Calculations on barium thioaluminate (BaAl2S4) (I422, No. 97) with HSE yield a calculated electronic band gap of 4.90 eV. In the lab, BaAl2S4 (cubic, Pa-3) shows a band gap of 4.1 eV. Calculations on CdPbSn2Te4 (cadmium lead tin telluride) (P2/m, No. 10) (in the unit cell of MgPbSn2Te4) with GGA-PBEsol yield a calculated electronic band gap of 0.00 eV.